Computed values

| crystal | system | method | remark | core-level Ga 2p binding-energy shift (relative to its element's mean in the defect-free film) [eV] |
|---|---|---|---|---|
| a-InGaZnO₄ (cooling rate 270 K/ps) | Ga atom (neighbours O at 1.85, 1.87 and 1.93 Å; H at 1.57 Å; nearest metal Zn at 3.00 Å; 1.57 Å from the defect) at an O vacancy holding one H (charge -1; as H on metal; the missing O was bonded to 2 In, 1 Ga and 1 Zn; nearest metals In at 1.9 Å, Ga at 1.9 Å, Zn at 2.0 Å, In at 2.7 Å and Ga at 3.6 Å) | HSE06 ΔSCF on r2SCAN geometries | not checked against measurements; a learned potential made the glass; it may ionize in a larger cell; metals trap two of the electrons, and in HSE06 such forms are almost never as stable as charge +1; without the cell's charged background, about 0.2 eV higher per unit of positive charge | 0.01 |